* gadolinium aluminum fluoride GdAlF6 (R-3, #148): r2SCAN+rVV10 cell volume per atom 13.3 Å^3/atom
* potassium magnesium bromide KMgBr3 (Pnma, #62): a fit to the RPA's screening (on r2SCAN's bands) range-separation parameter of the model dielectric function 1.21 Å⁻¹
* B4N5Ta5Ti2 (P-6m2, #187): DFT (r2SCAN) bulk modulus 322 GPa
* potassium silver selenide KAgSe (P4/nmm, #129): r2SCAN+rVV10 net spin moment 0.00 Bohr magnetons per atom
* scheelite-type O4ScV: DFT (r2SCAN) crystallographic density Dx 4.25 g/cc, ΔE vs. competing phases 24 meV/atom, atomisation energy per atom 6.46 eV per atom; vs measured: O4ScV (I41/amd): density 3600 kg/m³
* O'3-NaNiO2 (C2/m): r2SCAN+U+rVV10 maximum spin polarization of the current over all directions 0.0 %, maximum altermagnetic spin splitting 0.00 eV, avg. altermagnetic splitting ΔE_avg 0.000 eV
* thallium praseodymium silver telluride TlPrAg2Te3 (R3m, #160): hybrid DFT (HSE06) (remark: 4f levels left out) computed band-gap energy 0.89 eV
* CaSi2P2F2 (P3m1): r2SCAN+rVV10 cell volume per atom 17.9 Å^3/atom
* strontium iron nitride Sr8Fe3N8 (C2/m, #12): DFT (r2SCAN) formation energy from the elements -0.78 eV per atom
* Co3GeSi2 (P212121, #19): DFT (r2SCAN) net spin moment 0.00 Bohr magnetons per atom
* sodium iron oxide Na7Fe2O6 (P21/m, #11): DFT (r2SCAN) formation energy from the elements -1.54 eV per atom
* strontium magnesium phosphide Sr3Mg3P4 (Cmc21, #36): r2SCAN+rVV10 formation energy from the elements -1.16 eV per atom
* GdScSi (P4/nmm): r2SCAN+rVV10 cell volume per atom 23.0 Å^3/atom
* intermetallic ReNi2Os (Pmmn, #59): DFT (r2SCAN) net spin moment 0.00 Bohr magnetons per atom
* Sc2Ga3 (P4/m): DFT (r2SCAN) net spin moment 0.00 Bohr magnetons per atom
* cesium rubidium fluoride CsRb4F5 (P4/m, #83): hybrid DFT (HSE06) computed band-gap energy 8.45 eV